the (130) V3CSe surface (space group Cmcm, no. 63) was studied in r2SCAN, where its surface energy γ equals 1.1 J m⁻².
Within r2SCAN, PbDy4Te3 (space group Cmmm, no. 65) is found to have a mass density of 8.71 g/cc, an energy relative to the most stable decomposition products of 7 meV atom⁻¹ and a total DOS at the Fermi energy of 0.35 per eV per atom.
CaLaGa3OS6 (space group Cmm2, no. 35) was studied in r2SCAN, where its heat of formation equals -1.7 eV atom⁻¹.
Within r2SCAN+rVV10, Ca2HfO4 (space group Pbam) is found to have an electron density-of-states effective mass of 0.74 mₑ, a density of states effective mass of holes m_dh of 3.42 mₑ, a minimum interband spacing to the next-higher band over near-edge electron states of 0.34 eV, a minimum directional electron effective mass of 0.46 mₑ, an electron effective mass in the heaviest direction of 1.19 mₑ and an energy separation between the CBM and the opposite-spin conduction band edge of 0.00 eV.
the (100) TbPt2CuGa2 surface (space group Cmmm, no. 65) was studied in r2SCAN, where its vacuum work function equals 4.3 eV.
Within HSE06, Hf3GeO8 (space group I-42m) is found to have a calculated direct band gap of 6.57 eV.
Within r2SCAN+rVV10, rhombohedral PdAl is found to have a B_0 of 171 GPa.
the (100) SrNiSi3 surface (space group I4mm, no. 107) was studied in r2SCAN, where its H adsorption energy (r2SCAN) equals -0.356 eV.
Cu3AsSe4 (space group I-42m) was studied in r2SCAN, where its minimum site-exchange energy of two unlike atoms equals 1.18 eV.
Within r2SCAN, the (102) Ag16InB15Se32 surface (space group I-4, no. 82) is found to have a surface energy γ of 0.2 J m⁻².
Within r2SCAN, tetragonal BaO2 (space group I4/mmm) is found to have a hydrogenic donor ionization energy E_D of 82.5 meV, a donor Bohr radius of 6.63 Å and an ε_static (point-charge screening) of 14.0.
MgHgTe2 (space group P-4m2) was studied in G0W0@r2SCAN (with r2SCAN's spin-orbit coupling added), where its calculated direct bandgap E_g,dir (G0W0 with SOC) equals 1.46 eV and its calculated energy of the minimum direct gap above E_g in G₀W₀ with SO coupling equals 0.00 eV.
The neutral Se vacancy in CuNb4Se8 (space group P63/mmc, no. 194) (Se-rich) was studied in r2SCAN+rVV10, where its E_form equals 2.9 eV.
Within DD-RSH-CAM with spin-orbit coupling, Mg14CdZnO16 (space group P4/mmm, no. 123) is found to have a calculated band-gap energy of 6.5 eV.
Within r2SCAN+rVV10, Na2PtTe2 (space group Cmc21, no. 36) is found to have a heat of formation of -0.8 eV atom⁻¹.
Within r2SCAN, In8SbAs7 (space group F-43m) is found to have a heat of formation of -0.4 eV atom⁻¹.